Calculated properties

[optB88-vdW//rev-vdW-DF2] Al(CH₃)₃ adsorbed on a (111) rhodium surface already carrying 1.9 acetylacetonate groups per square nanometer, 1.57 nm² cell, acac: acetylacetonate (remark: the same calculation in rev-vdW-DF2 missed its lab check on clean surfaces; an adsorbed state may be short-lived): adsorption energy (negative if bound) = -1.90 eV
[transition-state theory on HSE06-D3(BJ)//r²SCAN+rVV10] hydroxylated m-HfO₂(-111) surface with 2.3 nm⁻² terminal and 2.3 nm⁻² bridging OH, reaction O-H* + GeCl4 → O-GeCl3* + HCl (first ligand exchange), lateral cell size 1.31 nm² (remark: r2SCAN+rVV10 missed its lab check on barriers; other bonds change too; the products lie above the transition state; the saddle may be that of another motion): log10 of the rate constant of crossing the barrier in s⁻¹ (from an intermediate, 100 °C) = -1.8, log10 of the rate constant of crossing the barrier in s⁻¹ (from an intermediate, 200 °C) = 1.5, log10 of the rate constant of crossing the barrier in s⁻¹ (from an intermediate, 300 °C) = 3.6, log10 of the rate constant of crossing the barrier in s⁻¹ (from an intermediate, 400 °C) = 5.1
[HSE] •N≡Ga2Al dangling bond with an added H, near the interface of Si₃N₄ on polar-face Al₀.₂₅Ga₀.₇₅N, 1.1 Å inside Al₀.₂₅Ga₀.₇₅N from interface 2, Si₃N₄/Al₀.₂₅Ga₀.₇₅N on the (000-1) N face (remark: one site in one model; a lower structure may be missing; not checked against measurements): passivation reaction energy (negative if exothermic) exchanging atoms with H2 molecules (Fermi level at mid-gap of Al0.25Ga0.75N) = -2.27 eV
[r²SCAN on r²SCAN+rVV10 geometries] bare C54-TiSi2(001), surface Si atom (bonded to Si and 4 Ti, and to Mo of the adsorbate; 0.1 Å below the adsorbate-free surface's top heavy atom; one of 2 alike) beside intact adsorbed MoCl5, coverage 0.64 per nm² (remark: the thin slab distorts; the surface is metastable, as it has a lower form; at best metastable, as a reacted form is lower): Bader charge of Si (ground state) = -0.36 e, Bader charge of Si (with the core hole, counting its charge) = -0.99 e
[HSE] tetragonal SrTiO₃, Ru-on-Ti substitution (Ru_Ti), charge +1, spin 3/2, about C1 symmetry, nucleus: Ru with 6 O at 1.90 to 1.96 Å, part of the defect and with the most spin (remark: transition-metal guests' couplings missed their lab check; some of the distortion may be the host's own; the orbital term is left out, and may be large): isotropic ¹⁰¹Ru hyperfine coupling a = 69.0 MHz, axial ¹⁰¹Ru hyperfine coupling b (A∥ = a + 2b) = 0.09 MHz
[LAK on r²SCAN geometries] amorphous In-Ga-Zn-O (In:Ga:Zn = 10:1:1), In atom (bonded to 5 O and 1 H; to 5 O without the defect; 2.12 Å from the defect) at interstitial H (charge -1; as H on metal; nearest metals In at 1.9 Å, In at 2.1 Å, Ga at 2.3 Å, Ga at 2.6 Å and In at 2.8 Å) (remark: such values missed their lab check, which had only other elements; a learned potential made the glass; usually not the lowest form at this charge): quadrupole coupling C_Q of ¹¹⁵In = -208 MHz
[B3LYP-D4/C-PCM] SiF₃-NHSiH₃ cluster model of silicon nitride at the third transition state of H₂SO₄-mediated Si–N bond hydrolysis in water, 3 further explicit waters, etchant at 1 mol/L, its parts already together, associative path; at this point: Si-O forms and H transfer: Si-N distance (bond to the leaving group) = 1.925 Å, magnitude of the imaginary frequency = 60 cm-1, Si-O distance (forming bond) = 2.991 Å, angle between the forming bond and the bond to the leaving group = 74 degrees
[PBEsol ΔSCF on r²SCAN+rVV10 geometries] am-Ta₂O₅ with a surface OH concentration of 4.7 per nm², Si atom (in C3H9Si; bonded to 3 C, and to O of the surface) of reacted SiMe3Cl (split into C3H9Si (on O) and Cl (with no bond to the surface)), coverage = 0.79/nm2 (remark: not checked against measurements; one small patch, and a learned potential made the glass; the surface is metastable, as it has a lower form; other products may be lower): core-level Si 2p3/2 binding-energy shift (relative to Si bonded to 3 C and Cl in gaseous SiMe3Cl) = -1.97 eV